With r2SCAN, we obtain for Cs$_2$K$_2$Au$_2$O in I4/mmm, no. 139 a formation energy of -0.71 eV per atom.

Calculations on B2 GdAl with r2SCAN yield a formation energy of -0.40 eV per atom.